{"formula": "cubic calcium metasilicate perovskite", "sg": "#221", "case": "Fe substitutional on Si, 1/8 substitution", "xc": "PBEsol", "remark": "doubtful: the cell isn't fully relaxed", "substitutional energy [eV]": 5.46}
{"formula": "ordered In0.25Al0.75P0.75As0.25", "sg": "#1", "case": "Ga substitutional on Al (site 2 of 3), 1/12 substitution", "xc": "PBEsol", "substitutional energy [eV]": 0.33}
{"formula": "SrSnGeO5", "sg": "#15", "case": "In substitutional on Ge, 1/4 substitution", "xc": "PBEsol", "substitutional energy [eV]": 3.48}
{"formula": "BaAg2Bi2", "sg": "#67", "case": "Au substitutional on Bi (5-fold site), 1/12 substitution", "xc": "vdW-DF-C09", "remark": "doubtful: it includes the strain energy of another functional's geometry", "substitutional energy [eV]": 0.53}
{"formula": "rock-salt tantalum carbide", "case": "Ag substitutional on Ta, 1/27 substitution", "xc": "PET-OMat-S (machine-learned potential)", "substitutional energy [eV]": 5.18}
{"formula": "Ta2VRh", "sg": "#131", "case": "Ti substitutional on Ta, 1/16 substitution", "xc": "SG4", "remark": "doubtful: it includes the strain energy of another functional's geometry", "substitutional energy [eV]": -0.40}
{"formula": "TaW3Mo4", "sg": "#47", "case": "Re substitutional on W (site 2 of 2), 1/12 substitution", "xc": "vdW-DF3-opt1", "substitutional energy [eV]": 0.13}
{"formula": "1T-titanium disulfide", "sg": "#164", "case": "Rh substitutional on Ti, 1/9 substitution", "xc": "r2SCAN+D3(BJ)", "substitutional energy [eV]": 3.49}
{"formula": "ordered Mg0.2Zn0.8Rh", "sg": "#123", "case": "Ga substitutional on Zn (site 2 of 2), 1/16 substitution", "xc": "r²SCAN", "substitutional energy [eV]": -1.05}
{"formula": "tetradymite-type Sb2SeTe2", "case": "Ag substitutional on Sb, 1/14 substitution", "xc": "rVV10", "remark": "doubtful", "substitutional energy [eV]": 0.89}
{"formula": "Zr5BSn3", "sg": "P63/mcm", "case": "In substituting for Sn, 1 in 12", "xc": "PET-OMAD-S (machine-learned potential)", "substitutional energy [eV]": 0.85}
{"formula": "Hf2Ta3VC6", "sg": "#156", "case": "Sc substitutional on Hf (site 2 of 2), 1/8 substitution", "xc": "PET-MAD-S 1.6 (machine-learned potential)", "substitutional energy [eV]": 0.36}
{"formula": "Bi2Sb4Se3Te6", "sg": "#156", "case": "Pb substitutional on Bi (next to 6 Te), 1/6 substitution", "xc": "PET-OMat-S+D3(BJ) (machine-learned potential)", "substitutional energy [eV]": -0.07}
{"formula": "Sc2NiAl8", "sg": "#123", "case": "Zr substitutional on Sc, 1/8 substitution", "xc": "r2SCAN+SOC", "substitutional energy [eV]": -0.10}
{"formula": "K2CuNiF6", "sg": "#139", "case": "Ba substitutional on K, 1/6 substitution", "xc": "vdW-DF", "remark": "doubtful: it includes the strain energy of another functional's geometry", "substitutional energy [eV]": -3.73}
{"formula": "Sn3As2Se6", "sg": "P-3", "case": "Ag substituting for Sn (6-fold site), 1 in 9", "xc": "MACE-MPA-0 (machine-learned potential)", "remark": "doubtful: it relaxed to a cell whose proportions differ from the given one's by over 8%", "substitutional energy [eV]": 0.54}